CH₃C(CH)O(a) → CH₃C(C)O(a) + H(a) on the Mo(110) facet | RPBE//rev-vdW-DF2 | activation energy from the adsorbed reactant: 0.69 eV
reaction RuO(cymene)* → Ru(cymene)* + O* on Ru(10-15), cymene: p-cymene | RPBE//rev-vdW-DF2 (remark: a bond is so stretched that an adsorbate may be little more than its pieces; the barrier may be far too high, as the path may not begin at the reactant's lowest pose) | activation energy from the adsorbed reactant: 0.45 eV